Computed values

According to revPBE, the barium lanthanum iridium oxide Ba₂LaIrO₆ (R3̄) (+1.2% biaxial strain in the (0001) plane) has a N(E) within ~0.2 eV of EF of 0.376 states/eV per atom, a spin polarization around the Fermi energy of -93.02 % and a largest on-site spin moment of 1.150 Bohr magnetons.